Q: What does r2SCAN+rVV10 give for TiP$_2$S$_6$ [Fdd2]?
A: The formation energy from the elements is -0.69 eV atom⁻¹.

Q: What does r2SCAN give for V$_3$LaO$_9$ [C222$_1$]?
A: The r2SCAN electronic dielectric constant is 3.67.

Q: What does r2SCAN give for Ca2TiSnGe2O10 [P-1]?
A: The theoretical density is 4.61 g/cc, the energy above the convex hull of competing phases is 1 meV per atom and the cohesive energy (E$_{coh}$) is 5.60 eV atom⁻¹.

Q: What does r2SCAN give for Ti$_3$Se$_4$ [P6$_3$/m]?
A: The largest atom-resolved magnetic moment is 0.60 μB, the μ_0M_s is 0.00 T, the magnitude of the spin polarisation P at the Fermi energy is 9 % and the energy gain of the FM state over the most stable alternative spin configuration is -4 meV per magnetic atom.

Task: estimate the r2SCAN result for CdBa$_2$S$_3$ [Pnma].
Answer: r2SCAN electronic dielectric constant 5.03

Task: estimate the HSE06 result for HT-clinoenstatite MgSiO$_3$.
Answer: calculated minimum direct band gap 6.73 eV
As measured, MgSiO3 (enstatite, Pbca) has a band gap of 8.8 eV (300 K, normal-incidence specular reflectance).

Task: estimate the r2SCAN result for a (010) slab of SnSr$_3$S$_4$ [Pmmm].
Answer: specific surface energy 0.40 J m⁻²

Q: What does r2SCAN give for ZrCs$_2$F$_6$ [P-3m1]?
A: The elastic shear modulus is 12 GPa and the Young modulus is 32 GPa.

Q: What does r2SCAN+rVV10 give for In$_2$GeSe [I-42d]?
A: The B$_0$ is 51 GPa.

Q: What does PBEsol give for Sr2NiRh2 [Cmce]?
A: The volume is 21.1 Å³ per atom.

Task: estimate the r2SCAN result for PbAg$_8$Na$_3$ [R3m].
Answer: magnetization M 0.00 Bohr magnetons per atom

Task: estimate the HSE06+D3 result for PbB$_2$Se$_4$ [I422].
Answer: magnetization M 0.00 Bohr magnetons per atom

Q: What does r2SCAN+rVV10 give for a (110) slab of chalcopyrite ZnSiP$_2$ [I-42d]?
A: The specific surface energy is 1.12 J m⁻².

Task: estimate the r2SCAN result for Zr$_4$N$_3$ [C2/m].
Answer: elastic shear modulus 110.9 GPa and Young modulus 283 GPa

Q: What does PBEsol+DMFT at 600 K with a fixed double counting, paramagnetic give for BeFe [P4/mmm]?
A: The band gap of the paramagnetic state from DMFT is 0.0 eV, the max. local √⟨m_z²⟩ (DMFT) is 2.03 μB and the largest long-lived local moment along one axis in paramagnetic DMFT is 1.36 μB.

Task: estimate the r2SCAN result for Ga$_2$Ti$_6$P [P-62m].
Answer: elastic shear modulus 83 GPa and Young modulus 207 GPa